Q: What does HSE06 give for Co2CrGaO6 (R3)?
A: The maximum local spin moment is 2.822 μB and the median optical transition energy is 4.645 eV.

Task: estimate the r2SCAN+rVV10 result for MnSn2TaO8 (Immm).
Answer: maximum local spin moment 3.466 μB

Q: What does PBEsol give for VMoF6 (R-3)?
A: The maximum local spin moment is 2.252 μB.

Q: What does TASK give for MgNiO2 (Pmmm)?
A: The maximum local spin moment is 1.550 μB.